{"formula": "V5NiRu6", "sg": "Immm, No. 71", "xc": "r2SCAN", "C44 [GPa]": 120, "C55 [GPa]": 65.5, "C66 [GPa]": 118}
{"formula": "Ca6PdSb2", "sg": "P-62m, No. 189", "case": "antimony-121 Mössbauer spectra", "xc": "r2SCAN+rVV10", "Sb isomer shift δ (vs. InSb) [mm/s]": 1.43, "Sb quadrupole coupling constant [mm/s]": 0.19, "principal component of the electric field gradient at the antimony site [×10²¹ V/m²]": -0.44, "asymmetry parameter of the electric field gradient at Sb": 0.00}
{"formula": "Cr3Mn3P2", "sg": "C2", "xc": "r2SCAN", "remark": "metallic, and in good metals electrons carry most of the heat", "B/G ratio": 1.18, "v_l [km s⁻¹]": 5.14, "shear sound velocity [km s⁻¹]": 3.25, "average sound velocity [km s⁻¹]": 3.57, "Debye temperature (Θ_D) [K]": 449, "minimum lattice thermal conductivity [W/(m·K)]": 1.2}
{"formula": "Y3Zr2TaN6", "sg": "C2/m, No. 12", "xc": "r2SCAN", "average Bader volume per Y atom [Å³]": 12.8, "average Bader volume per Zr atom [Å³]": 11.5, "average Bader volume per Ta atom [Å³]": 11.6, "average Bader volume per N atom [Å³]": 13.4}
{"formula": "RaCuAmS3", "sg": "Cmcm, No. 63", "xc": "r2SCAN", "Fermi-level density of states [per eV per atom]": 0.44}
{"formula": "CaMgSe2", "sg": "R-3m, No. 166", "xc": "r2SCAN", "n(Se 4p) per atom summed over filled states": 5.4, "centre of gravity of the occupied Se 4p states with respect to the top of the valence band [eV]": -1.84}
{"formula": "C12H7Cl4NO2S", "sg": "P-1, No. 2", "xc": "r2SCAN+rVV10", "mean Bader effective charge Q_B of C [e]": 0.06, "mean Bader effective charge Q_B of H [e]": 0.17, "mean Bader effective charge Q_B of O [e]": -1.39, "mean Bader effective charge Q_B of N [e]": -1.46, "mean Bader effective charge Q_B of S [e]": 3.20, "mean Bader effective charge Q_B of Cl [e]": -0.22}
{"formula": "V3Se2S4", "sg": "P3m1, No. 156", "xc": "r2SCAN+rVV10", "D_calc [g/cm^3]": 4.23}
{"formula": "FrMgSb", "sg": "P4/nmm, No. 129", "xc": "r2SCAN+rVV10", "VB1–VB2 splitting [eV]": 0.00}
{"formula": "Ni4RhPt", "sg": "P4/mmm, No. 123", "xc": "r2SCAN", "n(Ni 3d) per atom summed over filled states": 8.8, "band center ε_3d − E_F of occupied Ni states [eV]": -2.26, "n(Rh 4d) per atom summed over filled states": 8.3, "band center ε_4d − E_F of occupied Rh states [eV]": -3.03, "n(Pt 5d) per atom summed over filled states": 9.0, "band center ε_5d − E_F of occupied Pt states [eV]": -3.91}
{"formula": "NiRh2Pt5", "sg": "Fmmm, No. 69", "xc": "r2SCAN", "K_0 [GPa]": 243}
{"formula": "La3Pt3Ga8", "sg": "C2/m", "xc": "r2SCAN", "electronic density of states N(E_F) with SO coupling [per eV per atom]": 0.39}
{"formula": "Au2NpBr6", "sg": "C2/c, No. 15", "xc": "r2SCAN+rVV10", "formation enthalpy [eV per atom]": -0.89}
{"formula": "Sr3Rh2Sb3", "sg": "Cmcm", "xc": "r2SCAN+rVV10", "N_4d(E_F) of Sr in states/(eV·Sr atom)": 0.38, "N_4d(E_F) of Rh in states/(eV·Rh atom)": 0.84, "N_5s(E_F) of Sb in states/(eV·Sb atom)": 0.031, "N_5p(E_F) of Sb in states/(eV·Sb atom)": 0.47}
{"formula": "Na2LiVCl6", "sg": "R3", "xc": "r2SCAN+U", "V magnetic moment [Bohr magnetons]": 1.76}
{"formula": "SrLaFeTiO6", "sg": "F-43m, No. 216", "xc": "r2SCAN+U", "AFM–PM transition temperature T_N [K]": 54, "magnetic transition temperature from mean-field theory (MFT) [K]": 74, "paramagnetic Curie–Weiss temperature [K]": -101, "width of the magnon spectrum [meV]": 9.0, "maximum spin-wave velocity [km s⁻¹]": 6.2}